Calculated properties

r2SCAN gives MoZn9 (space group Cmmm) a density of 8.08 g/cm³, an energy above competing phases of 42 meV/atom, a cohesive energy of 1.88 eV/atom and a states at Fermi level of 0.23 per eV per atom.